Simulation summary

crystal  symmetry  case  theory  remark  result
Ni2AgSi  -  (110) film, about 8 Å thick (on the ordered crystal's own axes), with Cu for the outermost Ag  HSE  -  work function 4.58 eV
Zr4TiIn5  P4/mmm  neutral In-on-Ti antisite, 40-atom cell  r²SCAN  -  mean outward shift of the defect site's first shell of neighbours 0.058 Å; largest shift of a host atom 0.135 Å
tetragonal Ni₄CuAl₃(1 1 0)  P4/mmm  8.1 Å film  r²SCAN  -  mean distance to the nearest neighbour 2.400 Å; distance between the film's outermost nuclei 6.298 Å; shortest distance between two atoms 2.325 Å
CdSn5Se6  C2/m  -  HSE  -  calculated widest gap near the Fermi level 0.411 eV; calculated gap between filled and empty levels 0.411 eV
tetragonal HfPdCuSi₂(1 0 0)  I-4m2  5.6 Å film  r²SCAN  -  density of states within about 0.2 eV of the Fermi level 0.694 states/eV per atom
tetragonal PtAgCuAl₉  P4mm  -  r2SCAN+rVV10  -  density of states within about 0.4 eV of the Fermi level 0.282 states/eV per atom
ZnGe2O5  C2/c  -  GGA-PBEsol  -  volume 11.4 Å³ per atom
PtPd2Te3Se3  R3  sheet, 4 layers  r2SCAN+rVV10  -  cleavage energy 0.71 J/m²
rhombohedral Ti₄NbMo₃C₄  R3m  neutral Ti-on-Mo antisite, 24-atom cell, from the pure elements  r2SCAN+D3(BJ)-ATM  -  formation energy -1.11 eV
Zn2CrAl3O8  R-3m  -  GGA-PBEsol  -  largest spin moment on one atom 2.518 μB
ε-InSe  P-6m2  Re substituting for In (site 1 of 2), 25% Re  rVV10  doubtful  net spin moment of the cell 0.272 μB; largest spin moment on one atom 0.191 μB
monoclinic V₂CdBr₆  C2/m  -  HSE06+D3(BJ)  -  calculated band gap 3.14 eV
trigonal WMo₃Se₇Te  P3m1  substitutional Bi on the W site, 1 in 4  rVV10  -  substitution energy 4.46 eV
hexagonal Au₅Cu(10-10)  P-62m  4.2 Å film  HSE  -  work function 5.26 eV
orthorhombic Ti₃GaC  Cmcm  -  HSE  -  formation energy -0.79 eV per atom
Fe2Pt2Ni5  -  (100) film, about 12 Å thick (on the ordered crystal's own axes)  r²SCAN  -  calculated band gap 0.00 eV